DFT results

boron arsenide, 2D sheet
functional: DFT-PBE
lowest zone-center optical phonon frequency (negative if imaginary): 183.3 cm⁻¹

MgSiNSb (P3m1), uniaxial [0001] strain of +2%, laterally clamped
functional: LDA (VWN)
calculated energy band gap: 0.00 eV

TlCu7O4 (P2/m)
functional: DFT-r2SCAN
average distance from the Tl site to its 2 nearest neighbors: 2.610 Å

indium monosulfide, 2D sheet, +0.8% in-plane uniaxial strain perpendicular to the shortest lattice vector
functional: PET-OMAD-S+D3(BJ) (machine-learned potential)
E_strain: 0.315 meV per atom
in-plane uniaxial stress (+ tensile, − compressive): 0.411 N/m

NbVLi2O6 (R3)
functional: PET-MAD-S 1.6 (machine-learned potential)
mean atomic volume: 10.0 Å³/atom

ZrHf3C2N2 (Pm), uniaxial strain ε = +1% along [001]
functional: DFT-PBE
DOS near EF (about ±0.2 eV): 0.252 states/eV per atom

Sc2YLuO6 (P4/mmm)
functional: DFT-PBEsol
electron effective mass: 0.53 m_e

AlInYN3 (Imm2)
functional: RPBE
calculated energy band gap: 1.45 eV

SnPtS2Se2 (Pm), at 8 GPa
functional: PET-OMat-S+D3(BJ) (machine-learned potential)
mean atomic volume: 18.8 Å³/atom

ZrHfSe4, 2D sheet
functional: DFT-PBEsol
electron affinity: 5.16 eV

ZnHgAsI (P3m1), at the lattice parameters of CdZnAsI
functional: DFT-PBEsol
calculated energy band gap: 0.00 eV

BiPbZn2 (Pm)
functional: PET-OMat-S (machine-learned potential)
remark: doubtful
G_Hill: 7.89 GPa
VRH Young's modulus: 22.40 GPa
ν (Hill average): 0.420
polycrystalline P-wave velocity: 2.484 km/s
polycrystalline transverse sound velocity: 0.923 km/s
Debye temperature from elastic wave velocities: 107.4 K